We ran PBEsol on neutral antisite Te on the Se sublattice (site 2 of 2) in Cd3SeTe2 (P3m1) (36-site supercell, all Δμ = 0 relative to the elemental phases) and found that its defect formation energy is 0.3 eV.
We ran PBEsol on a C-for-N substitution in TiMoN2 (P-3m1) (1-in-18 replacement) and found that its density of states within about 0.4 eV of the Fermi level is 0.388 states/eV per atom.
When P substituting for Sb (site 3 of 6) in InAlSb2 (P3m1) (1 in 18) is calculated with PBEsol (remark: doubtful), the substitution energy is -0.2 eV.
When a N-for-O substitution (site 1 of 2) in H-LaBO3 (1-in-18 replacement) is calculated with PBE, the net spin moment of the cell is 1 μB and the largest spin moment on one atom is 0.501 μB.